Calculated properties

Within DFT (r2SCAN), the (120) twin–matrix interface in NiSi (structure type MnP) (remark: not checked against measurements) is found to have a γ$_{GB}$ of 1.195 J/m^2 and an excess volume per unit interface area of 0.03 Å.